DFT results

Y$_{2}$ScIn [P2$_{1}$/m, #11] by DFT-r2SCAN -> volume 28 Å³/atom